First-principles data

1. bixbyite diindium trioxide, hafnium-vacancy pair (Hf(In)–V(In)), charge -1, spin 1/2, on the In site with 6 O at a mean 2.18 Å and the In site with 6 O at a mean 2.19 Å, about C1 symmetry, nucleus: In with 6 O at 2.10 to 2.27 Å, 2.22 Å from the atom with the most spin: DD-PBE0 on HSE06 geometries (remark: this charge is never the stable one; the isotropic part lacks core polarization) indium-115 isotropic HFC constant -71.5 MHz, ¹¹⁵In anisotropic HF coupling A_aniso (A∥ = A_iso + 2A_aniso) -2.55 MHz
2. zinc-blende indium monophosphide (space group F-43m), vacancy-hydrogen pair (V(P)–H(i)), charge +1, spin 1/2, about Cs symmetry, nucleus: In with 4 P at 2.55 to 2.56 Å, 4.23 Å from the atom with the most spin, mean of 2 alike: PBEsol on HSE06 geometries (remark: this charge is never the stable one; the isotropic part lacks core polarization) indium-115 isotropic HFC constant 153 MHz, ¹¹⁵In anisotropic HF coupling A_aniso (A∥ = A_iso + 2A_aniso) 7.05 MHz